Computed values

formula & space group & method & remark & maximum atomic magnetic moment μ_max [μB] & μ_0M_s [T] & magnitude of the spin polarization at the Fermi level [%] & lowest energy among non-FM spin configurations, referenced to FM [meV per magnetic atom] \\
\hline
AuV3O6 & C2/m & r2SCAN+U & the magnetic order is undecided & 1.14 & 0.34 & 61 & 5 \\